| Crystal | System | Method | Remark | Base-10 logarithm of the per-site net rate in s⁻¹ at 150 °C, assuming no competing reactions | Base-10 logarithm of the per-site net rate in s⁻¹ at 250 °C, assuming no competing reactions | Base-10 logarithm of the per-site net rate in s⁻¹ at 350 °C, assuming no competing reactions | Base-10 logarithm of the per-site net rate in s⁻¹ at 450 °C, assuming no competing reactions |
|---|---|---|---|---|---|---|---|
| amorphous SiO2 with 4.1 OH per nm² | reaction O-H* + Ir(MeCp)(chd) → O-Ir(MeCp)(chd·H)* (Ir(MeCp)(chd) = (1,3-cyclohexadiene)(methylcyclopentadienyl)iridium), 1.45 nm² cell, gas at 10 Pa | transition-state theory on HSE06-D3(BJ)//r²SCAN+rVV10 | r2SCAN+rVV10 missed its lab check on sticking probabilities; one patch of a glass that a learned potential made; the product can fall back, so it assumes a further step that takes 1 s; the saddle may be that of another motion; the slab has a lower form; with estimated vibrations | -4.5 | -6.5 | -7.9 | -8.9 |